Formula; System; Theory; Remark; Result
a single Ta adatom on bare NiAl(110); -; rev-vdW-DF2; the same calculation in r2SCAN+rVV10 missed its lab check on barriers; "activation energy for adatom hopping along the easiest direction 0.879 eV; activation energy for adatom hopping in the second easiest direction 1.042 eV"
polar orthorhombic (Pca21) HfO2 with Si on 3.12% of the cation sites and Ce on 3.12% of the cation sites; stress-free, one quasi-random Hf30SiCeO64 cell; HSE06; not checked against measurements; one third of the trace of the optical dielectric tensor 4.42